When neutral Ag on the K site in monoclinic CsKAgSb in #11 (supercell size: 32 atoms, reference: pure elements) is calculated with BEEF-vdW (remark: doubtful: it includes the strain energy of another functional's geometry), the formation energy E_f is 1.19 eV.
We ran DFT (r2SCAN) on a neutral Al vacancy defect (6-fold site) in trigonal Rh2Al3 in #164 (supercell of 30 atoms, under aluminum-rich conditions) and found that its formation energy E_f is 3.04 eV.
When a neutral Fe vacancy in Ta4FeP in P4/mcc (24-atom cell, from the pure elements) is calculated with r2SCAN+rVV10, the formation energy E_f is 2.34 eV.
When a neutral Nb vacancy defect (6-fold site) in a sheet of Nb2CSSe (supercell size: 35 atoms, reference: pure elements) is calculated with DFT (LDA) (remark: doubtful: it includes the strain energy of another functional's geometry), the formation energy E_f is 6.60 eV.
When a neutral Sb vacancy defect (3-fold site) in a sheet of Sb2AsS2 (supercell size: 30 atoms, reference: pure elements) is calculated with DFT (r2SCAN), the formation energy E_f is 2.12 eV.
We ran SevenNet-0 (machine-learned potential) on neutral Sr on the Sn site (5-fold site) in tetragonal Sr2Au4AgSn3 in #115 (supercell size: 30 atoms, reference: pure elements) and found that its formation energy E_f is -0.07 eV.
We ran DFT-PBEsol on neutral Zn on the Cu site (4-fold site) in tetragonal La2Cu3ZnAl4 in #115 (supercell size: 30 atoms, reference: pure elements) and found that its formation energy E_f is -0.27 eV.
We ran DFT-PBEsol on a neutral native H interstitial in cubic NaCaIrH6 in #216 (supercell size: 72 atoms, reference: pure elements) and found that its formation energy E_f is 1.87 eV.
When a neutral Sc vacancy defect in tetragonal Sc2CuAl in #123 (supercell size: 32 atoms, reference: pure elements) is calculated with hybrid DFT (HSE06) (remark: doubtful: it includes the strain energy of another functional's geometry), the formation energy E_f is 1.85 eV.
When neutral Ga on the Al site (site 1 of 2) in monoclinic Ga2Al2B3P7 in #8 (supercell size: 42 atoms, reference: pure elements) is calculated with PET-OMat-S (machine-learned potential), the formation energy E_f is 0.36 eV.
We ran SevenNet-l3i5 (machine-learned potential) on a neutral Mn vacancy defect (14-fold site) in cubic Mn4C in #221 (supercell of 40 atoms, under carbon-rich conditions) and found that its formation energy E_f is 0.52 eV.
We ran DFT-PBEsol on a neutral native Ta interstitial in orthorhombic Hf2TaMoSi2 in #26 (supercell size: 24 atoms, reference: pure elements) and found that its formation energy E_f is 6.80 eV.
We ran DFT (LDA) on neutral Zr on the Hf site in trigonal Hf3Zr3IrSb2 in #157 (supercell size: 27 atoms, reference: pure elements) (remark: doubtful: it includes the strain energy of another functional's geometry) and found that its formation energy E_f is -0.08 eV.
When a neutral native Zr interstitial in hexagonal Zr3V2Ge3 in #193 (supercell size: 32 atoms, reference: pure elements) is calculated with rMS-RPBEl (remark: doubtful: it includes the strain energy of another functional's geometry), the formation energy E_f is 3.75 eV.
When a neutral Ga interstitial in SrRh4Ga6 in P-6m2 (33-atom cell, from the pure elements) is calculated with DFT-PBEsol (remark: doubtful), the formation energy E_f is 1.78 eV.
We ran PBEsol+D3(BJ) on a neutral Te vacancy defect (site 4 of 8) in rhombohedral CdZnTe2 in #160 (supercell size: 48 atoms, reference: pure elements) (remark: doubtful: it includes the strain energy of another functional's geometry) and found that its formation energy E_f is 2.57 eV.
When a neutral O interstitial defect in tetragonal Ca2Ir3PdGe4 in #115 (supercell size: 30 atoms, reference: pure elements) is calculated with hybrid DFT (HSE06) (remark: doubtful: it includes the strain energy of another functional's geometry), the formation energy E_f is -1.61 eV.
When neutral Au on the Cu site (next to 1 Cu, 1 In and 6 Sn) in monoclinic Au2Cu3InSn6 in #8 (supercell size: 36 atoms, reference: pure elements) is calculated with PET-MAD-S 1.6 (machine-learned potential), the formation energy E_f is -0.32 eV.
We ran DFT-PBEsol on a neutral Mo-on-Ni antisite (next to 12 Ni) in MoNi7 in Fm-3m (32-atom cell, Ni-rich) and found that its formation energy E_f is -0.85 eV.
We ran MACE-MPA-0 (machine-learned potential) on neutral Sb on the Sn site in tetragonal CaSn2Sb in #123 (supercell size: 32 atoms, reference: pure elements) and found that its formation energy E_f is 0.04 eV.
We ran PET-OMat-S (machine-learned potential) on a neutral Ga vacancy defect (6-fold site) in monoclinic Y2Pd2Ga3 in #12 (supercell size: 28 atoms, reference: pure elements) and found that its formation energy E_f is 1.62 eV.
When neutral Cu on the Au site in monoclinic Cs4AuCuAs2 in #12 (supercell size: 32 atoms, reference: pure elements) is calculated with DFT-PBEsol, the formation energy E_f is 0.73 eV.
We ran DFT (LDA) on a neutral Sn vacancy defect in monoclinic AgAu3Sn in #15 (supercell size: 30 atoms, reference: pure elements) (remark: doubtful: it includes the strain energy of another functional's geometry) and found that its formation energy E_f is 1.85 eV.
We ran DFT-PBEsol on a neutral Co-on-Ru antisite (next to 6 Co, 2 Ru, 2 Ti and 2 W) in TiWRu3Co3 in P-4m2 (32-atom cell, from the pure elements) and found that its formation energy E_f is -0.01 eV.
When a neutral As-on-P antisite in La8As3P3N in R-3m (30-atom cell, from the pure elements) is calculated with hybrid DFT (HSE06) (remark: doubtful: it includes the strain energy of another functional's geometry), the formation energy E_f is 0.03 eV.
When neutral Mo on the Ti site in orthorhombic TiMo2TaSi4 in #25 (supercell size: 32 atoms, reference: pure elements) is calculated with DFT (r2SCAN), the formation energy E_f is 1.05 eV.
We ran MS-B86bl on a neutral Al vacancy (site 1 of 3) in Ga2Al3P4As in Imm2 (30-atom cell, from the pure elements) (remark: doubtful: it includes the strain energy of another functional's geometry) and found that its formation energy E_f is 4.78 eV.
We ran r2SCAN+D3(BJ)-ATM on a neutral Rh vacancy defect (site 2 of 3) in tetragonal La2YRh4Sb3 in #115 (supercell size: 30 atoms, reference: pure elements) and found that its formation energy E_f is 0.97 eV.
When neutral Nb on the Ru site in cubic NbMnRuIr in #216 (supercell size: 32 atoms, reference: pure elements) is calculated with DFT (r2SCAN), the formation energy E_f is 0.86 eV.
We ran PET-OMAD-S (machine-learned potential) on a neutral native Pt interstitial in orthorhombic ScPtGe in #62 (supercell size: 24 atoms, reference: pure elements) and found that its formation energy E_f is 1.63 eV.
When a neutral Pd vacancy defect (site 3 of 5) in tetragonal ZrPd14Au in #123 (supercell size: 32 atoms, reference: pure elements) is calculated with DFT-PBEsol, the formation energy E_f is 1.72 eV.
When a neutral Ca vacancy in Ca2HgBr6 in C2/m (27-atom cell, from the pure elements) is calculated with HSE06+D3(BJ) (remark: doubtful: it includes the strain energy of another functional's geometry), the formation energy E_f is 8.82 eV.